Crystal, Case, Method, Remark, Result
SiO2/Si(111) (model 2), "Si dangling bond (backed by three Si, a centre of the Pb family) near the interface, 1.1 Å from interface 2 on the Si side", TASK, one site in one model; one charge is only metastable; the same calculation in HSE06 failed its lab check, transition level above valence band of Si (+1/0) -0.22 eV
an O vacancy near the interface of HfO2/SiO2 on Si(001), "0.9 Å into the amorphous SiO2 from interface 4, the lower (001) face of Si against SiO2, at a site bonded to 2 Si", HSE, one site in one model; one charge is only metastable; not converged with the cell's size; this method missed its lab check, transition level above valence band of Si (+2/0) -0.30 eV; transition level below conduction band of Si (+2/0) 1.42 eV; transition level above valence band of amorphous HfO2 (+2/0) 2.92 eV; transition level below conduction band of amorphous HfO2 (+2/0) 2.63 eV; transition level above valence band of amorphous SiO2 (+2/0) 3.49 eV; transition level below conduction band of amorphous SiO2 (+2/0) 3.98 eV